Computed values

At the BEEF-vdW level, substitutional Ag on the Mg site in Mg2C3 (Pnnm) (1/16 substitution) (remark: doubtful: the moment doesn't fit the electron count, so bands are partly filled on this k-mesh) shows a net spin moment of the cell of 0.777 μB and a largest spin moment on one atom of 0.067 μB.

According to PBEsol, substitutional Tl on the Si site (site 1 of 2) in beta-B3Si (1/16 substitution) (remark: doubtful: the cell isn't fully relaxed) has a net spin moment of the cell of 0.888 μB and a largest spin moment on one atom of 0.091 μB.